- orthorhombic ZrPd$_2$Si$_2$ (Cmc2$_1$), (010) slab, thickness t = 11.2 Å: rev-vdW-DF2 (remark: doubtful: it includes the strain energy of another functional's geometry) surface energy 2.08 J/m2